Computed values

crystal, symmetry, case, theory, result
β-Si3N4, -, "+2.4% biaxial strain in (0001), no Poisson relaxation", GGA-PBEsol, strain-induced change in total energy 21.56 meV/atom; average in-plane stress (tensile positive) 13.15 GPa
ordered In0.25Al0.75N, Pm, under biaxial strain of +4.5% in the (001) plane, GLLB-SC, calculated energy gap 3.16 eV